1. Bi2ZrO5 (space group Pnma): HSE06 hybrid DFT calculated lowest direct bandgap 2.41 eV, calculated energy gap including spin-orbit interaction 2.01 eV, calculated smallest direct gap including spin–orbit coupling (SOC) 2.01 eV
2. triclinic C₁₉H₁₃NO (space group P-1, #2): HSE06 hybrid DFT calculated lowest direct bandgap 3.12 eV, calculated energy gap including spin-orbit interaction 3.07 eV